Simulation summary

formula, space group, case, method, remark, result
InGa3AlAs5, Cm, "neutral Ga vacancy (site 3 of 3), 30-atom cell", r2SCAN, "doubtful: the moment doesn't fit the electron count, so bands are partly filled on this k-mesh", M_tot per cell 1.578 μ_B; largest local magnetic moment (spin contribution) 0.186 μ_B
InGaTe2, I4/mcm, "Sn substituting for Ga, 1 in 8", rSCAN, "doubtful: the moment doesn't fit the electron count, so bands are partly filled on this k-mesh", M_tot per cell 0.775 μ_B; largest local magnetic moment (spin contribution) 0.072 μ_B
trigonal TiSiC₂, #156, "niobium substitutional on titanium (Nb_Ti) (site 2 of 3), 1 out of 9", LDA, "doubtful: the moment doesn't fit the electron count, so bands are partly filled on this k-mesh", M_tot per cell 0.672 μ_B; largest local magnetic moment (spin contribution) 0.115 μ_B
moganite (silicon dioxide), #15, "nitrogen substitutional on oxygen (N_O) (site 2 of 3), 8.33% N doping", PBE, -, M_tot per cell 1 μ_B; largest local magnetic moment (spin contribution) 0.285 μ_B
MoSSe, -, "nitrogen substitutional on sulfur (N_S) in a sheet, biaxially strained in plane by +1%, doped at 1 in 12", PBEsol, -, M_tot per cell 1 μ_B; largest local magnetic moment (spin contribution) 0.193 μ_B
m-hafnia, -, "bismuth substitutional on hafnium (Bi_Hf), 1 out of 8", r2SCAN, -, M_tot per cell 1 μ_B; largest local magnetic moment (spin contribution) 0.163 μ_B
cubic strontium pyrotantalate, #227, "neutral strontium vacancy defect (Vac_Sr), calculated in a cell of 44 atoms", PBEsol, -, M_tot per cell 2 μ_B; largest local magnetic moment (spin contribution) 0.509 μ_B
GaBNP, Pmn21, "Mn substituting for B, 1 in 8", PBEsol, -, M_tot per cell 2 μ_B
triclinic MnBi₂Se₄, #2, "neutral selenium vacancy defect (Vac_Se) (site 3 of 4), calculated in a cell of 28 atoms", PBEsol, not the ground state, M_tot per cell 20 μ_B; largest local magnetic moment (spin contribution) 4.094 μ_B
monoclinic GeSi₂N₄, #6, "neutral silicon vacancy defect (Vac_Si) (site 1 of 4), calculated in a cell of 28 atoms", RPBE, -, M_tot per cell 4 μ_B; largest local magnetic moment (spin contribution) 0.782 μ_B
tetragonal Sr₂HfRuO₆, #87, "chlorine substitutional on oxygen (Cl_O) (6-fold site), 16.7% Cl doping", PBEsol, -, M_tot per cell 0.922 μ_B; largest local magnetic moment (spin contribution) 0.523 μ_B
monoclinic AlAsN₂O, #9, "mercury substitutional on aluminum (Hg_Al), 1 out of 6", r2SCAN+D3(BJ)-ATM, -, M_tot per cell 1 μ_B; largest local magnetic moment (spin contribution) 0.299 μ_B